crystal  space group  case  functional  remark  result
indium gallium zinc oxide (ZnInGaO<sub>4</sub>)  R3m, no. 160  W dopant on an In site, ordered configuration, +2 charge state, spin moment 1 μ<sub>B</sub>, carrier scattering excluded, defect density 1e20 cm⁻³  PBEsol (partly with r2SCAN force constants) + T-matrix and Boltzmann transport  the same calculation in r2SCAN missed its lab check on dopants that give free carriers; the defect's scattering is probably a little low; leaves out scattering by the defect's spin or reorientation; the change in the bonds probably reaches beyond the atoms calculated; the real, disordered material conducts heat much less well; sensitive to a small gap between the defect's levels  mean phonon relaxation rate due to defect scattering at 0.5 THz 0.071 ns⁻¹; mean phonon relaxation rate due to defect scattering at 1 THz 1.3 ns⁻¹; mean phonon relaxation rate due to defect scattering at 1.5 THz 12 ns⁻¹; mean phonon relaxation rate due to defect scattering at 2 THz 130 ns⁻¹; mean phonon relaxation rate due to defect scattering at 3 THz 65 ns⁻¹; mean phonon relaxation rate due to defect scattering at 4 THz 100 ns⁻¹
zinc-blende AlP  F-43m  Ta on Al's site, charge +2, no free-carrier scattering, 1e20 defects/cm³  HSE06 (partly with r2SCAN force constants) + T-matrix and Boltzmann transport  the same calculation in r2SCAN missed its lab check on dopants that give free carriers; the defect's scattering is probably a little low; from a small supercell, whose images affect the defect strongly  mean phonon relaxation rate due to defect scattering at 1 THz 1.8 ns⁻¹; mean phonon relaxation rate due to defect scattering at 1.5 THz 18 ns⁻¹; mean phonon relaxation rate due to defect scattering at 2 THz 250 ns⁻¹; mean phonon relaxation rate due to defect scattering at 3 THz 140 ns⁻¹; mean phonon relaxation rate due to defect scattering at 4 THz 120 ns⁻¹; mean phonon relaxation rate due to defect scattering at 6 THz 110 ns⁻¹